At the r²SCAN+rVV10 level, single Rh adatom on a free-standing pristine GaS monolayer (remark: this method missed its lab check) shows a binding energy at the global-minimum site with respect to the free atom, positive if bound of 4.75 eV and an adsorption energy at the most stable site relative to bulk Rh, negative if more stable than the bulk of 1.04 eV.
At the r²SCAN+rVV10 level, a single Ti atom on free-standing graphene with a V_C monovacancy, 2% biaxial tensile strain (remark: this method missed its lab check) shows a binding energy at the global-minimum site with respect to the free atom, positive if bound of 8.20 eV, a transition-state energy relative to the isolated atom, for passage through the sheet of -4.70 eV, an adsorption energy at the most stable site relative to bulk Ti, negative if more stable than the bulk of -3.33 eV, a relative energy of the pass-through transition state (zero: Ti atom in its bulk) of 0.18 eV, a relative energy of the deepest site (zero: adatom on pristine sheet) of -6.49 eV and a saddle-point energy for permeation through the sheet, relative to an adatom on the pristine sheet of -2.99 eV.
According to RPBE on r²SCAN+rVV10 geometries, single In atom on Se-deficient freestanding monolayer 1T-PtSe2, with a closest pair of Se atoms removed from the top and bottom surfaces (remark: the same calculation in r2SCAN+rVV10 missed its lab check; may not be converged) has a binding energy at the global-minimum site with respect to the free atom, positive if bound of 2.05 eV, a transition-state energy relative to the isolated atom, for passage through the sheet of -1.14 eV, a relative energy of the deepest site (zero: adatom on pristine sheet) of -0.96 eV and a saddle-point energy for permeation through the sheet, relative to an adatom on the pristine sheet of -0.05 eV.
According to rev-vdW-DF2 on r²SCAN+rVV10 geometries, single aluminum atom on free-standing graphene with a divacancy whose 4 rim carbons each carry one H (remark: the same calculation in r2SCAN+rVV10 missed its lab check) has a binding energy at the global-minimum site with respect to the free atom, positive if bound of 1.29 eV, a transition-state energy relative to the isolated atom, for passage through the sheet of 0.45 eV, a relative energy of the deepest site (zero: adatom on pristine sheet) of -0.15 eV and a saddle-point energy for permeation through the sheet, relative to an adatom on the pristine sheet of 1.59 eV.
At the RPBE on r²SCAN+rVV10 geometries level, single Rh adatom on freestanding single-layer h-BN with an N-centred tetravacancy (central N and its three neighbours removed) (remark: the same calculation in r2SCAN+rVV10 missed its lab check) shows a binding energy at the global-minimum site with respect to the free atom, positive if bound of 5.48 eV and a relative energy of the deepest site (zero: adatom on pristine sheet) of -4.89 eV.
At the RPBE on rescaled r²SCAN geometries level, the substitutional Ru-F pair (both on Cu sites) in copper (Fm-3m, #225) (supercell of 108 sites, pair distance 2.26 Å, ideal sites 2.53 Å apart, 2 shared host neighbours) (remark: the same calculation in r2SCAN missed its lab check on indium's pairs in Cu and Ag) shows a binding energy of the complex (positive if association is favoured) of -0.210 eV.
According to HSE06+rVV10 on r²SCAN+rVV10 geometries, Zr adatom on free-standing graphene with a 21.8° tilt grain boundary of pentagon-heptagon pairs (remark: the same calculation in r2SCAN+rVV10 missed its lab check) has a binding energy at the global-minimum site with respect to the free atom, positive if bound of 3.36 eV, a transition-state energy relative to the isolated atom, for passage through the sheet of 2.38 eV, a relative energy of the deepest site (zero: adatom on pristine sheet) of -1.35 eV and a saddle-point energy for permeation through the sheet, relative to an adatom on the pristine sheet of 4.39 eV.
According to rev-vdW-DF2 on r²SCAN+rVV10 geometries, one Fe atom on a free-standing 1H-MoS2 monolayer with an S tetravacancy, two adjacent sites vacant in both the top and bottom faces (remark: the same calculation in r2SCAN+rVV10 missed its lab check) has a binding energy at the global-minimum site with respect to the free atom, positive if bound of 4.14 eV, a transition-state energy relative to the isolated atom, for passage through the sheet of -2.64 eV, a relative energy of the deepest site (zero: adatom on pristine sheet) of -1.85 eV and a saddle-point energy for permeation through the sheet, relative to an adatom on the pristine sheet of -0.35 eV.
At the HSE06+rVV10 on r²SCAN+rVV10 geometries level, one Mg atom on substrate-free monolayer 1H-WSe2 with one vacant W site (remark: the same calculation in r2SCAN+rVV10 missed its lab check) shows a binding energy at the global-minimum site with respect to the free atom, positive if bound of 5.24 eV and a relative energy of the deepest site (zero: adatom on pristine sheet) of -4.93 eV.
According to rev-vdW-DF2 on r²SCAN+rVV10 geometries, Bi/1H-WSe2 free-standing monolayer with two adjacent top-face Se monovacancies (one Bi atom) (remark: the same calculation in r2SCAN+rVV10 missed its lab check) has a binding energy at the global-minimum site with respect to the free atom, positive if bound of 3.09 eV, a transition-state energy relative to the isolated atom, for passage through the sheet of 3.31 eV, a relative energy of the deepest site (zero: adatom on pristine sheet) of -2.76 eV and a saddle-point energy for permeation through the sheet, relative to an adatom on the pristine sheet of 3.64 eV.
According to RPBE on r²SCAN+rVV10 geometries, single Y atom on freestanding monolayer h-BN with one B vacancy (remark: the same calculation in r2SCAN+rVV10 missed its lab check) has a binding energy at the global-minimum site with respect to the free atom, positive if bound of 10.83 eV, a transition-state energy relative to the isolated atom, for passage through the sheet of -7.57 eV, a relative energy of the deepest site (zero: adatom on pristine sheet) of -10.88 eV and a saddle-point energy for permeation through the sheet, relative to an adatom on the pristine sheet of -7.63 eV.
According to rev-vdW-DF2 on r²SCAN+rVV10 geometries, isolated Pt atom on defective free-standing ML 1H-MoTe2 (one V_Te, upper Te sublayer) (remark: the same calculation in r2SCAN+rVV10 missed its lab check) has a binding energy at the global-minimum site with respect to the free atom, positive if bound of 6.19 eV, a transition-state energy relative to the isolated atom, for passage through the sheet of -2.89 eV, a relative energy of the deepest site (zero: adatom on pristine sheet) of -2.67 eV and a saddle-point energy for permeation through the sheet, relative to an adatom on the pristine sheet of 0.63 eV.